First-principles data

compound & case & functional & remark & result \\
\hline
m-HfO$_2$ (001) slab in vacuum (P21/c, 6 cation layers) & 2×1 cell, bare, doped with 1 Ti for Hf per 53 Å² cell, dopants in the outermost cation layer & r2SCAN+rVV10 & not checked against measurements & solution energy (taking up rutile TiO2 and giving off monoclinic HfO2) -0.313 eV per Ti; change on doping in the vacuum-level step (face near the dopants minus far face) 0.03 eV \\
slab model of the orthorhombic Pca21 ZrO$_2$ (001) surface (free-standing, 6 cation layers) & polar axis: c, cell: 1×2 (53 Å²), adsorbates per cell: 2 OH⁻ on the positive face and 2 H⁺ on the negative, doping per cell: 1 Ti_Zr, dopant position: outermost cation layer of the positive face & one-shot HSE06 on r2SCAN+rVV10 orbitals and geometries & not checked against measurements & solution energy (taking up rutile TiO2 and giving off monoclinic ZrO2) -0.629 eV per Ti \\